First-principles data

Compound  Space group  System  Functional  Remark  Result
Ge2Rh3  P-3m1, #164  silicon dopant on a germanium site (SiGe), substituted fraction x = 1/12  HSE06 hybrid DFT  doubtful  density of states within about 0.4 eV of the Fermi energy 0.241 states/eV per atom
(11-20) AlS2Sn surface  R-3m, #166  8.6 Å slab  DFT (PBEsol)  -  E_surf 0.53 J/m²
(001) AsHf surface  Cmcm, #63  17.5 Å slab  optB86b-vdW  -  WF 3.55 eV
(10-10) Cl3CoK surface  P6_3/mmc, #194  17.7 Å slab  r2SCAN meta-GGA  -  CBM depth below vacuum 3.97 eV
Ga2GeO5  C2/c, #15  -  r2SCAN meta-GGA  -  B_0 177 GPa
Pb2SrTe3  P-3m1, #164  -  sX-LDA  -  calculated E_g 1.45 eV
AsBa2H2Mg2P  P31m, #157  -  PET-MAD-S 1.6 (machine-learned potential)  -  shear modulus (VRH average) 26.38 GPa; E_Hill 64.78 GPa; highest zone-center phonon frequency of the computed cell 1153 cm^-1; energy of mixing ΔE_mix (reference states: BaMgAsH and BaMgPH, both in space group P3m1) 0.267 meV per atom; Voigt-Reuss-Hill Poisson ratio ν_VRH 0.228; v_L (polycrystal) 4.292 km/s
(11-20) LaSeSrTe surface  R3m, #160  6.6 Å slab  r2SCAN meta-GGA  -  WF 2.48 eV
(010) AuInPd4 surface  C2/m, #12  5.9 Å slab  SevenNet-l3i5 (machine-learned potential)  -  E_surf 1.28 J/m²
Sr2PrSbO6  P21/c  Rb substituting for Sr, 25% Rb  DFT (PBEsol)  -  net spin magnetic moment per cell 3 μB; max. atomic spin moment m_s 1.460 μB
(100) In3Ni surface  P4_2/mnm, #136  16.9 Å slab  vdW-DF-cx  -  density of states within about 0.2 eV of the Fermi energy 0.488 states/eV per atom
Cu2S5Sb2  C2/m, #12  nanosheet, 1 layer thick  rVV10  -  cleaving energy 0.38 J/m²
V2PtSi2  P4/mbm  Cr substituting for V, 1 in 12  DFT (PBEsol)  -  a 6.181 Å; c-axis lattice parameter 3.459 Å; mean dopant-site bond length (CN = 6) 2.498 Å; lattice volume change on a per-atom basis -0.111 %
Br2Cl4Cs2Sn  I4/mmm, #139  -  GW (G₀W₀@r²SCAN)  -  calculated gap between the highest occupied and lowest unoccupied levels 4.689 eV
CHfN2Nb2  I4mm, #107  -  PET-OMat-S (machine-learned potential)  -  shear modulus (VRH average) 145.7 GPa; E_Hill 370.0 GPa; C11 497.7 GPa; C12 246.4 GPa; C13 115.9 GPa; C33 477.5 GPa
As7Cu6PbPt2Sr4  Cm, #8  pair in the far arrangement  rev-vdW-DF2  -  density of states within about 0.4 eV of the Fermi energy 0.369 states/eV per atom
B3Ga4P7  Cm, #8  neutral phosphorus vacancy defect (VP) (site 6 of 7), 42 atoms per supercell  DFT-LDA  doubtful: the moment doesn't fit the electron count, so bands are partly filled on this k-mesh  net spin magnetic moment per cell 0.849 μB; max. atomic spin moment m_s 0.095 μB
1T-niobium diselenide  -  scandium dopant on a niobium site (ScNb), 25% Sc doping  DFT-LDA  -  density of states within about 0.4 eV of the Fermi energy 0.481 states/eV per atom
Ta2Ni3Zn  P63/mmc  -  SevenNet-0 (machine-learned potential)  -  average volume per atom 13.5 Å^3/atom
SbInSeTe2  R3m  sheet, 1 layer  rev-vdW-DF2  doubtful  VBM depth below vacuum 5.04 eV
rock salt titanium nitride  Fm-3m, #225  rhodium dopant on a titanium site (RhTi), substituted fraction x = 1/16  r2SCAN meta-GGA  -  substitution energy E_sub 5.88 eV
FrRhF6  R-3  Cl substituting for F, 1 in 18  HSE06 hybrid DFT  doubtful: the cells may differ in a second way, such as a distortion that only some of them made, so their differences needn't come from the stated change  substitution energy E_sub 1.55 eV
Hf3P5Ti  Cm, #8  -  PET-MAD-S 1.6 (machine-learned potential)  -  shear modulus (VRH average) 80.97 GPa; E_Hill 194.3 GPa; highest zone-center phonon frequency of the computed cell 387.9 cm^-1; energy of mixing ΔE_mix (reference states: Ti4P5 and Hf4P5, both in space group I4/m) 4.129 meV per atom; Voigt-Reuss-Hill Poisson ratio ν_VRH 0.200; v_L (polycrystal) 5.425 km/s
(001) MgNb2S4 surface  Pnnm, #58  5.0 Å slab  HISS  -  calculated E_g 0.80 eV
F7IPb4  Cmcm, #63  neutral fluorine vacancy defect (VF) (11-fold site), 24 atoms per supercell  optB88-vdW  -  net spin magnetic moment per cell 0.988 μB; max. atomic spin moment m_s 0.190 μB
SrMg2Ag2Sn2  R-3m  neutral Mg-on-Sr antisite, 28-atom cell, from the pure elements  DFT (PBEsol)  -  E_f 2.12 eV
VMo2CrN4  P3m1  -  PBEsol+DMFT  -  largest lasting magnetic moment of any d shell in the paramagnetic regime 0.713 μB; instantaneous d-shell moment (maximum over sites) 2.020 μB; quasiparticle mass enhancement 1.498
Au5Ni3  Cmmm, #65  cadmium dopant on a gold site (CdAu) (site 1 of 3), substituted fraction x = 1/20  DFT (PBEsol)  -  substitution energy E_sub -0.54 eV
Fe2Pt2PdNi  Cm  (010) surface, 3.8 Å film  r2SCAN meta-GGA  -  magnetic moment per atom 1.50 Bohr magnetons per atom
As2BiSeY4  P2/m, #10  neutral arsenic vacancy defect (VAs) (site 1 of 2), 32-atom host supercell, chemical potentials taken from the elemental phases  r2SCAN meta-GGA  -  E_f 4.44 eV
Fe4Ni5Pt4  P-1, #2  -  DFT (PBEsol)  -  a 3.654 Å; b-axis lattice constant 6.874 Å; c-axis lattice parameter 6.875 Å
Sc2GaAlN4  P2/m  -  DFT (PBEsol)  -  calculated widest band gap in the vicinity of the Fermi level 1.045 eV; calculated gap between the highest occupied and lowest unoccupied levels 1.045 eV